r2SCAN meta-GGA gives Y2PdPtAl4 in Amm2 an interband contribution to ε_2 at 3 eV of 10 and an interband contribution to ε_2 at 5 eV of 8.9.

r2SCAN meta-GGA gives ScMnGa in Imma an interband contribution to ε_2 at 0.5 eV of 43, an interband contribution to ε_2 at 0.75 eV of 33, an interband contribution to ε_2 at 1 eV of 28, an interband contribution to ε_2 at 1.25 eV of 27, an interband contribution to ε_2 at 1.5 eV of 22 and an interband contribution to ε_2 at 2 eV of 15.

r2SCAN meta-GGA predicts that the La-Cu-Ga compound LaCuGa₆ in P4/mmm has an interband contribution to ε_2 at 3 eV of 23 and an interband contribution to ε_2 at 5 eV of 7.3.

r2SCAN meta-GGA gives Ni₉Ge₂As in P4/mmm an interband contribution to ε_2 at 0.5 eV of 27, an interband contribution to ε_2 at 0.75 eV of 28, an interband contribution to ε_2 at 1 eV of 47, an interband contribution to ε_2 at 1.25 eV of 75, an interband contribution to ε_2 at 1.5 eV of 59 and an interband contribution to ε_2 at 2 eV of 25.

r2SCAN meta-GGA gives the Ta-Nb-W compound Ta₃Nb₂W₃ in Immm an interband contribution to ε_2 at 3 eV of 19 and an interband contribution to ε_2 at 5 eV of 19.

r2SCAN meta-GGA gives the zirconium titanium arsenide Zr₂TiAs₂ in P4/mbm an interband contribution to ε_2 at 0.5 eV of 78, an interband contribution to ε_2 at 0.75 eV of 59, an interband contribution to ε_2 at 1 eV of 39, an interband contribution to ε_2 at 1.25 eV of 27, an interband contribution to ε_2 at 1.5 eV of 18 and an interband contribution to ε_2 at 2 eV of 15.

r²SCAN+rVV10 gives the magnesium copper tin arsenide MgCuSn₂As₄ in I4̄ an interband contribution to ε_2 at 3 eV of 8.3 and an interband contribution to ε_2 at 5 eV of 11.

r²SCAN+rVV10 predicts that the plutonium antimonide Pu₃Sb in Pm3̄m has an interband contribution to ε_2 at 3 eV of 13 and an interband contribution to ε_2 at 5 eV of 8.4.